Simulation summary

## Na2BiInTe4 (space group P2/m, No. 10)
MVS results
calculated min. direct gap: 1.327 eV

## CaMg5Se6 (space group C2/m, No. 12), +1% (100) biaxial strain, out-of-plane dimension fixed
GGA-PBEsol results
lowest optical-branch frequency at the BZ center (negative for an imaginary mode): 87.94 1/cm
ε∞ (isotropic average): 6.606
direction-averaged n(0): 2.570